Computed values

Formula, Space group, Method, B0 [GPa]
Pt2Hf7N6, "P6_3/mmc, no. 194", r2SCAN, 240
Zn2As2O7, P21/c, r2SCAN, 104
RuW2O6, "P4_2/mnm, no. 136", r2SCAN, 291
Y5Ni2Bi, "I4/mcm, no. 140", r2SCAN, 63
TiPd5In4, "Cmmm, no. 65", r2SCAN, 135
AgRh2Se4, "Fd-3m, no. 227", r2SCAN+rVV10, 97
Y5Ir2O12, C2/m, r2SCAN, 164
BaScSn, "P4/nmm, no. 129", r2SCAN+rVV10, 34